First-principles data

* Al-site In near the a-Al2O3/a-In3GaZn2O8 interface, interface 1, depth 0.4 Å into a-In3GaZn2O8, 5 oxygen neighbors: DFT-HSE06 (remark: one site in one model; shallow levels aren't counted) stable charge across the gap of amorphous In3GaZn2O8 0.00 e